According to r²SCAN, In₁₂Ga₆Bi (P-1) has a formation energy from the elements of 0.0 eV/atom. At the r2SCAN+rVV10 level, Sr₂VS₄ (P2₁/m) shows a bulk modulus B_0 of 39 GPa. At the r2SCAN+U level, green phase Er-211 shows a Neel point ignoring 4f magnetism of 15 K, a mean-field transition temperature T_MF without 4f moments of 28 K, a Curie–Weiss temperature excluding 4f moments of -31 K, a magnon bandwidth of 16 meV and a spin-wave velocity along the fastest direction of 12 km s⁻¹. At the r²SCAN level, the 193Ir Mössbauer spectrum of EuPaIr2 (Pmmn) shows a chemical isomer shift of Ir relative to iridium metal of 2.77 mm/s. According to r2SCAN+rVV10, LiTl₂RuCl₆ (P-3m1) has a conduction-band density-of-states effective mass of 4.5 mₑ, a 300 K effective density of conduction-band states N_C of 2.4e+20 per cm³, an energy separation to the next conduction band of the same spin of 1.34 eV, a hole effective mass of 6.2 mₑ, a density-of-states mass m_d* for holes of 8.5 mₑ and a valence band effective density of states N_v at room temperature of 6.3e+20 per cm³. At the r²SCAN level, Ti3Al2O (P4132) shows an elastic modulus c11 of 310 GPa, an elastic modulus c12 of 82.4 GPa and an elastic modulus c44 of 110 GPa. According to r²SCAN, Nb2FeIn (P4/mmm) has an electron occupation of the 4d subshell per niobium atom of 4.3, an occupied Nb 4d band center relative to the Fermi level of -2.08 eV, an electron occupation of the 3d subshell per iron atom of 6.7, an occupied Fe 3d band center relative to the Fermi level of -2.12 eV, an electron occupation of the 5s subshell per indium atom of 1.0 and an occupied In 5s band center relative to the Fermi level of -6.33 eV. According to r2SCAN+rVV10, MgGa₂Br₈ (C2/m) has a Ga quadrupolar coupling constant C_Q (absolute value) of 16.3 MHz and a highest zero-field quadrupole resonance frequency of the Ga nuclei of 8.67 MHz.